ωB97M-V//ωB97X-D3(BJ) run on gas-phase dissociative electron attachment e⁻ + IrMeF → IrF + CH3⁻ (remark: not checked against measurements; includes a large, rough spin-orbit shift; a ground state's spin is unsure) finished: Eth (thermochemical, 0 K) = 2.70 eV
B2GP-PLYP-D3(BJ)//ωB97X-D3(BJ) run on NCO⁺ + SiH2 + 2e⁻ fragmentation channel of gas-phase SiH2(NCO) under electron impact (remark: not checked against measurements) finished: Eth (thermochemical, 0 K) = 15.89 eV
ωB97M-V//ωB97X-D3(BJ) run on gas-phase dissociative ionization e⁻ + AlMe2Ph → AlMePh⁺ + CH3 + 2 e⁻ (remark: not checked against measurements) finished: Eth (thermochemical, 0 K) = 9.62 eV
B2GP-PLYP-D3(BJ)//ωB97X-D3(BJ) run on gas-phase dissociative ionization e⁻ + InMe(NCO) → InMe⁺ + NCO + 2 e⁻ (remark: not checked against measurements) finished: Eth (thermochemical, 0 K) = 10.02 eV
PBE0-D3(BJ)//ωB97X-D3(BJ) run on gas-phase dissociative electron attachment e⁻ + Ru(Me-amd)2(CO) → Ru(Me-amd)2⁻ + CO, Me-amd: N,N'-dimethylacetamidinato (remark: not checked against measurements; the double hybrid and the other functionals disagree) finished: Eth (thermochemical, 0 K) = 1.64 eV
CCSD(T)//ωB97X-D3(BJ) run on the gas-phase dissociative electron attachment e⁻ + BH2(NHtBu) → BH2 + NHtBu⁻ (remark: not checked against measurements) finished: Eth (thermochemical, 0 K) = 5.03 eV
B2GP-PLYP-D3(BJ)//ωB97X-D3(BJ) run on gas-phase reaction e + TiO → O⁺ + Ti + 2e (remark: not checked against measurements; a ground state's spin is unsure) finished: Eth (thermochemical, 0 K) = 20.50 eV
B2GP-PLYP-D3(BJ)//ωB97X-D3(BJ) run on gas-phase DI channel e⁻ + InHBr → 2e⁻ + InBr⁺ + H (remark: not checked against measurements) finished: Eth (thermochemical, 0 K) = 9.89 eV
PBE0-D3(BJ)//ωB97X-D3(BJ) run on the gas-phase dissociative electron attachment e⁻ + BF3(OMe2) → BF3⁻ + Me2O (remark: not checked against measurements) finished: Eth (thermochemical, 0 K) = 0.98 eV
r2SCAN-D4//ωB97X-D3(BJ) run on the gas-phase ion-pair formation e⁻ + SiHFBrI → SiHFI⁺ + Br⁻ + e⁻ (remark: not checked against measurements) finished: Eth (thermochemical, 0 K) = 8.45 eV
PBE0-D3(BJ)//ωB97X-D3(BJ) run on gas-phase DEA channel HC3N + e⁻ → C2H + CN⁻, parent molecule: cyanoacetylene (remark: not checked against measurements) finished: Eth (thermochemical, 0 K) = 2.93 eV
CCSD(T)//ωB97X-D3(BJ) run on dissociative electron ionisation of an isolated Mo(CO)2(NO) molecule into Mo(CO)(NO)⁺, neutral CO and 2 outgoing electrons (remark: not checked against measurements; some of this molecule's thresholds have a large triples correction; spin-contaminated) finished: Eth (thermochemical, 0 K) = 8.76 eV
B2GP-PLYP-D3(BJ)//ωB97X-D3(BJ) run on ionizing collision of an electron with a free SiF2(NH3) molecule producing SiF(NH3) + F⁺ + 2e (remark: not checked against measurements) finished: Eth (thermochemical, 0 K) = 23.80 eV
PBE0-D3(BJ)//ωB97X-D3(BJ) run on SiH3⁺ + SiCl + 2e⁻ fragmentation channel of gas-phase Si(SiH3)Cl under electron impact (remark: not checked against measurements) finished: Eth (thermochemical, 0 K) = 10.60 eV
ωB97M-V//ωB97X-D3(BJ) run on the gas-phase dissociative ionization e⁻ + Nb(OH)4 → Nb(OH)3 + OH⁺ + 2 e⁻ (remark: not checked against measurements; a ground state's spin is unsure) finished: Eth (thermochemical, 0 K) = 17.37 eV
PBE0-D3(BJ)//ωB97X-D3(BJ) run on gas-phase ion-pair formation e⁻ + MoCp2F2 → MoCpF2⁺ + Cp⁻ + e⁻ (remark: not checked against measurements; a ground state's spin is unsure) finished: Eth (thermochemical, 0 K) = 7.70 eV